We ran r2SCAN on Cs2Rb3ReO6 (C2/m) and found that its O 2p orbital occupancy per atom is 5.1 and its centroid of the occupied O 2p PDOS (E_VBM = 0) is -1.60 eV.
When Rb6Ta4S25 (C2/c) is calculated with r2SCAN+rVV10, the Rb 4p orbital occupancy per atom is 6.0, the centroid of the occupied Rb 4p PDOS (E_VBM = 0) is -10.46 eV, the Ta 5d orbital occupancy per atom is 3.7, the S 3p orbital occupancy per atom is 4.4 and the centroid of the occupied S 3p PDOS (E_VBM = 0) is -3.05 eV.
We ran r2SCAN on Y2MgRh3Ge4 (P-4m2) and found that its Ge 4p orbital occupancy per atom is 3.0 and its mean energy of the filled germanium 4p states measured from the Fermi level is -3.29 eV.
We ran r2SCAN on La2Ni4InGe3 (P-4m2) and found that its Ge 4p orbital occupancy per atom is 3.1 and its mean energy of the filled germanium 4p states measured from the Fermi level is -3.08 eV.
We ran r2SCAN on Gd2Co2Al (Immm) and found that its Al 3p orbital occupancy per atom is 2.4 and its mean energy of the filled aluminum 3p states measured from the Fermi level is -2.23 eV.
When TaAu3Po4 (P-43m) is calculated with r2SCAN+rVV10, the Ta 5d orbital occupancy per atom is 4.0, the centroid of the occupied Ta 5d PDOS (E_VBM = 0) is -2.34 eV, the Au 5d orbital occupancy per atom is 9.6, the centroid of the occupied Au 5d PDOS (E_VBM = 0) is -4.53 eV, the Po 6p orbital occupancy per atom is 4.3 and the centroid of the occupied Po 6p PDOS (E_VBM = 0) is -3.17 eV.
When C18H12N2O4 (C2/c) is calculated with r2SCAN+rVV10, the C 2p orbital occupancy per atom is 2.8, the centroid of the occupied C 2p PDOS (E_VBM = 0) is -4.38 eV, the H 1s orbital occupancy per atom is 0.7, the centroid of the occupied H 1s PDOS (E_VBM = 0) is -5.38 eV, the O 2p orbital occupancy per atom is 4.3 and the centroid of the occupied O 2p PDOS (E_VBM = 0) is -3.57 eV.
When La4CuGa3 (P4/mmm) is calculated with r2SCAN, the La 5d orbital occupancy per atom is 2.2, the mean energy of the filled lanthanum 5d states measured from the Fermi level is -1.80 eV, the La 4f orbital occupancy per atom is 0.2, the mean energy of the filled lanthanum 4f states measured from the Fermi level is -1.07 eV, the Cu 3d orbital occupancy per atom is 9.7 and the mean energy of the filled copper 3d states measured from the Fermi level is -2.91 eV.
When FeNi8B2 (C2/m) is calculated with r2SCAN, the Fe 3d orbital occupancy per atom is 6.5, the mean energy of the filled iron 3d states measured from the Fermi level is -3.61 eV, the Ni 3d orbital occupancy per atom is 8.8, the mean energy of the filled nickel 3d states measured from the Fermi level is -2.09 eV, the B 2p orbital occupancy per atom is 2.8 and the mean energy of the filled boron 2p states measured from the Fermi level is -4.73 eV.
We ran r2SCAN+rVV10 on Rb6HgSe4 (P63mc) and found that its Rb 4p orbital occupancy per atom is 6.0, its centroid of the occupied Rb 4p PDOS (E_VBM = 0) is -10.79 eV, its Hg 5d orbital occupancy per atom is 10, its centroid of the occupied Hg 5d PDOS (E_VBM = 0) is -5.78 eV, its Se 4p orbital occupancy per atom is 5.3 and its centroid of the occupied Se 4p PDOS (E_VBM = 0) is -0.70 eV.
We ran r2SCAN+rVV10 on Cu6TiNbTe8 (P-4m2) and found that its Cu 3d orbital occupancy per atom is 9.7, its mean energy of the filled copper 3d states measured from the Fermi level is -2.43 eV, its Ti 3d orbital occupancy per atom is 2.9, its mean energy of the filled titanium 3d states measured from the Fermi level is -1.56 eV, its Nb 4d orbital occupancy per atom is 4.4 and its mean energy of the filled niobium 4d states measured from the Fermi level is -2.42 eV.
We ran r2SCAN+rVV10 on BaAg2CrSe4 (I222) and found that its Ag 4d orbital occupancy per atom is 9.8, its mean energy of the filled silver 4d states measured from the Fermi level is -4.45 eV, its Ba 5p orbital occupancy per atom is 6.0, its mean energy of the filled barium 5p states measured from the Fermi level is -13.44 eV, its Cr 3d orbital occupancy per atom is 4.8 and its mean energy of the filled chromium 3d states measured from the Fermi level is -3.01 eV.
We ran r2SCAN on K4Ac3BiO8 (R-3m) and found that its Ac 6d orbital occupancy per atom is 1.1, its centroid of the occupied Ac 6d PDOS (E_VBM = 0) is -1.88 eV, its Ac 5f orbital occupancy per atom is 0.5, its centroid of the occupied Ac 5f PDOS (E_VBM = 0) is -1.38 eV, its O 2p orbital occupancy per atom is 4.9 and its centroid of the occupied O 2p PDOS (E_VBM = 0) is -1.41 eV.
We ran r2SCAN on WNi12Zn3 (P4/mmm) and found that its W 5d orbital occupancy per atom is 5.1, its mean energy of the filled tungsten 5d states measured from the Fermi level is -4.01 eV, its Ni 3d orbital occupancy per atom is 8.9, its mean energy of the filled nickel 3d states measured from the Fermi level is -2.03 eV, its Zn 3d orbital occupancy per atom is 10 and its mean energy of the filled zinc 3d states measured from the Fermi level is -7.27 eV.
When CaY2S4 (Cmcm) is calculated with r2SCAN, the Y 4d orbital occupancy per atom is 1.7, the S 3p orbital occupancy per atom is 4.9 and the centroid of the occupied S 3p PDOS (E_VBM = 0) is -1.84 eV.
We ran r2SCAN on La2MgNi4Si3 (P-4m2) and found that its Si 3p orbital occupancy per atom is 3.2 and its mean energy of the filled silicon 3p states measured from the Fermi level is -3.07 eV.
When Rb2PuHCl6 (P-1) is calculated with r2SCAN+U, the Rb 4p orbital occupancy per atom is 6.0, the centroid of the occupied Rb 4p PDOS (E_VBM = 0) is -9.93 eV, the Pu 6d orbital occupancy per atom is 1.7, the Pu 5f orbital occupancy per atom is 5.3, the centroid of the occupied Pu 5f PDOS (E_VBM = 0) is -0.61 eV and the H 1s orbital occupancy per atom is 0.5.
When antimony oxybromide (C2/m) is calculated with r2SCAN+rVV10, the Br 4p orbital occupancy per atom is 5.4 and the centroid of the occupied Br 4p PDOS (E_VBM = 0) is -1.94 eV.
We ran r2SCAN+rVV10 on TlSbO3 (P-31c) and found that its Tl 6s orbital occupancy per atom is 1.7, its centroid of the occupied Tl 6s PDOS (E_VBM = 0) is -3.19 eV, its Tl 6p orbital occupancy per atom is 0.7, its centroid of the occupied Tl 6p PDOS (E_VBM = 0) is -3.11 eV, its Sb 5s orbital occupancy per atom is 0.7 and its centroid of the occupied Sb 5s PDOS (E_VBM = 0) is -8.79 eV.
When CsNaInI3 (P21/m) is calculated with r2SCAN+rVV10, the Cs 5p orbital occupancy per atom is 6.0, the centroid of the occupied Cs 5p PDOS (E_VBM = 0) is -8.22 eV, the In 5s orbital occupancy per atom is 1.9, the centroid of the occupied In 5s PDOS (E_VBM = 0) is -2.89 eV, the In 5p orbital occupancy per atom is 1.1 and the I 5p orbital occupancy per atom is 5.5.
When Sc3Zr3RuTe2 (P-62m) is calculated with r2SCAN, the Te 5s orbital occupancy per atom is 1.7, the mean energy of the filled tellurium 5s states measured from the Fermi level is -12.73 eV, the Te 5p orbital occupancy per atom is 4.4 and the mean energy of the filled tellurium 5p states measured from the Fermi level is -4.60 eV.
When Cu3Al (I4/mmm) is calculated with r2SCAN, the Cu 3d orbital occupancy per atom is 9.7, the mean energy of the filled copper 3d states measured from the Fermi level is -3.50 eV, the Al 3p orbital occupancy per atom is 2.8 and the mean energy of the filled aluminum 3p states measured from the Fermi level is -4.08 eV.
When Sr9In4 (I4/m) is calculated with r2SCAN, the In 5s orbital occupancy per atom is 1.7, the mean energy of the filled indium 5s states measured from the Fermi level is -4.99 eV, the In 5p orbital occupancy per atom is 3.5 and the mean energy of the filled indium 5p states measured from the Fermi level is -0.79 eV.
When BaAl2Se4 (I422) is calculated with r2SCAN+rVV10, the Ba 5p orbital occupancy per atom is 6.0, the centroid of the occupied Ba 5p PDOS (E_VBM = 0) is -12.08 eV, the Al 3p orbital occupancy per atom is 1.7, the Se 4p orbital occupancy per atom is 4.8 and the centroid of the occupied Se 4p PDOS (E_VBM = 0) is -1.57 eV.
We ran r2SCAN on In2SiF6 (P63mc) and found that its In 5s orbital occupancy per atom is 1.9, its centroid of the occupied In 5s PDOS (E_VBM = 0) is -1.02 eV, its In 5p orbital occupancy per atom is 0.4, its centroid of the occupied In 5p PDOS (E_VBM = 0) is -4.18 eV, its Si 3p orbital occupancy per atom is 0.7 and its centroid of the occupied Si 3p PDOS (E_VBM = 0) is -6.46 eV.
When Cs2NpO2F4 (C2/m) is calculated with r2SCAN+U, the Cs 5p orbital occupancy per atom is 5.9, the centroid of the occupied Cs 5p PDOS (E_VBM = 0) is -5.91 eV, the Np 6d orbital occupancy per atom is 1.5, the centroid of the occupied Np 6d PDOS (E_VBM = 0) is -3.42 eV, the Np 5f orbital occupancy per atom is 3.7 and the centroid of the occupied Np 5f PDOS (E_VBM = 0) is -1.47 eV.
When Y4Mo2Ga3C3 (C2/c) is calculated with r2SCAN, the Y 4d orbital occupancy per atom is 2.0, the Mo 4d orbital occupancy per atom is 5.0, the mean energy of the filled molybdenum 4d states measured from the Fermi level is -2.83 eV, the Ga 4s orbital occupancy per atom is 1.1, the mean energy of the filled gallium 4s states measured from the Fermi level is -6.27 eV and the Ga 4p orbital occupancy per atom is 2.2.
We ran r2SCAN on CaSi23 (Pm-3n) and found that its Si 3p orbital occupancy per atom is 2.8 and its mean energy of the filled silicon 3p states measured from the Fermi level is -4.44 eV.
When Cd2TeSe (P-4m2) is calculated with r2SCAN+rVV10, the Cd 4d orbital occupancy per atom is 10, the centroid of the occupied Cd 4d PDOS (E_VBM = 0) is -8.17 eV, the Te 5s orbital occupancy per atom is 1.9, the centroid of the occupied Te 5s PDOS (E_VBM = 0) is -10.68 eV, the Te 5p orbital occupancy per atom is 5.1 and the centroid of the occupied Te 5p PDOS (E_VBM = 0) is -1.86 eV.
When Ba2BiIrO6 (Fm-3m) is calculated with r2SCAN, the Ba 5p orbital occupancy per atom is 5.9, the mean energy of the filled barium 5p states measured from the Fermi level is -12.58 eV, the Bi 6s orbital occupancy per atom is 1.7, the mean energy of the filled bismuth 6s states measured from the Fermi level is -8.74 eV, the Bi 6p orbital occupancy per atom is 1.2 and the mean energy of the filled bismuth 6p states measured from the Fermi level is -5.65 eV.
We ran r2SCAN+U on NiCoCrO4 (P4122) and found that its Ni 3d orbital occupancy per atom is 8.2, its centroid of the occupied Ni 3d PDOS (E_VBM = 0) is -3.34 eV, its Co 3d orbital occupancy per atom is 6.9, its centroid of the occupied Co 3d PDOS (E_VBM = 0) is -5.04 eV, its Cr 3d orbital occupancy per atom is 4.1 and its centroid of the occupied Cr 3d PDOS (E_VBM = 0) is -2.67 eV.
We ran r2SCAN on SrRu2P2 (I4/mmm) and found that its Ru 4d orbital occupancy per atom is 7.6, its mean energy of the filled ruthenium 4d states measured from the Fermi level is -2.99 eV, its P 3p orbital occupancy per atom is 3.6 and its mean energy of the filled phosphorus 3p states measured from the Fermi level is -4.52 eV.